Simulation summary

According to SevenNet-0 (machine-learned potential), Cr3Si-type PtV3 (under biaxial strain of +3% in the (110) plane, other dimensions fixed) has a strain energy of 31.28 meV per atom and an average in-plane normal stress (+ tensile, − compressive) of 12.87 GPa.
At the PET-OMat-S (machine-learned potential) level, MoTiN2 [P-6, #174] shows a second-order elastic constant C44 of 140.0 GPa, a Poisson's ratio from the Hill-averaged bulk and shear moduli of 0.295, a longitudinal wave speed c_L in a polycrystal of 8.298 km s⁻¹, a polycrystalline shear wave velocity of 4.474 km s⁻¹ and a Debye temperature from elastic constants of 676.7 K.
At the r2SCAN0 level, WS3 [P21/c] shows a computed band-gap energy of 2.35 eV.
According to LDA, MoSeTe [P-6m2] (+2% biaxial strain in the (0001) plane) has an atomic volume of 22.6 Å3/atom.
According to PBE+D3(BJ), demicheleite-(Cl) (bismuth thiochloride) (uniaxial strain ∥ [010]: -1.5%) has a hole eff. mass (directional harmonic avg.) of 0.692 m_0, a strain energy of 1.050 meV per atom and a tension-positive uniaxial stress of -0.821 GPa.
According to MS2, CoAg2Al5 [P-3m1] (+1.6% uniaxial strain along [0001]) has a total magnetic moment per atom of 0.13 μB per atom.
According to GGA-PBEsol, low quartz (silicon(IV) oxide) has a cell parameter a of 4.958 Å, a c-axis lattice parameter of 5.452 Å, a mass per unit volume of 2.579 g/cc, a mean nearest-neighbor separation of 1.621 Å, a shortest center-to-vertex distance in the Si coordination polyhedron of 1.621 Å and a maximum first-shell Si–neighbour separation r_max of 1.625 Å. Experiment gives it a = 4.913, c = 5.405 Å (α-quartz) and a density of 2.655 g/cm³ (quartz, given as specific gravity).
At the MEAM (force field) level, Al7Ni [I4/mmm, #139] (ε_biax = +2.4% in the (001) plane) (remark: without LO-TO splitting) shows a highest Γ-point phonon frequency of 380 1/cm.
At the vdW-DF-cx level, WSSe [P-3m1, #164] shows an E_form of -0.77 eV atom⁻¹.
At the GGA-PBE level, WSi3O8 [Pmm2] shows an atomic volume of 8.9 Å3/atom.
According to optB86b-vdW, Zr5HfN6 [P2/m, #10] (remark: doubtful: it includes the strain energy of another functional's geometry) has an E_form of -1.99 eV atom⁻¹.
According to GGA-PBEsol, Sn4Ru6YLa [P6/mmm, #191] has an E_form of -0.13 eV atom⁻¹.